Zn6S3Se2Te (P3m1), V_S^{0} center (site 2 of 3), 36-atom cell by r²SCAN -> mean outward shift of the defect site's first shell of neighbours -0.255 Å, largest shift of a host atom 0.812 Å
V4Cr2Mn3 (P-3m1), Vac_V^{0} center (next to 3 Cr, 7 Mn and 4 V), 36-atom cell by r²SCAN -> mean outward shift of the defect site's first shell of neighbours -0.030 Å, largest shift of a host atom 0.145 Å
Mg2Pd3As2 (C2/m), neutral Pd-on-Mg antisite, 28-atom cell by r²SCAN -> mean outward shift of the defect site's first shell of neighbours -0.037 Å, largest shift of a host atom 0.448 Å
KSb2Se4 (P-1), Se_Sb^{0} center (3-fold site), 28-atom cell by GGA-PBEsol -> mean outward shift of the defect site's first shell of neighbours 0.041 Å, largest shift of a host atom 0.625 Å
Hf6SiBi2 (P31m), V_Hf^{0} center (11-fold site), 27-atom cell by r²SCAN -> mean outward shift of the defect site's first shell of neighbours -0.034 Å, largest shift of a host atom 0.108 Å
Cd7Se5Te2 (R3m), V_Cd^{0} center (site 7 of 7), 42-atom cell by r²SCAN -> mean outward shift of the defect site's first shell of neighbours -0.142 Å, largest shift of a host atom 0.312 Å
MgCd2S2Te (P3m1), V_Te^{0} center, 24-atom cell by r²SCAN -> mean outward shift of the defect site's first shell of neighbours -0.349 Å, largest shift of a host atom 0.621 Å
La2PdAs (Cmcm), V_As^{0} center, 32-atom cell by r²SCAN -> mean outward shift of the defect site's first shell of neighbours 0.028 Å, largest shift of a host atom 0.079 Å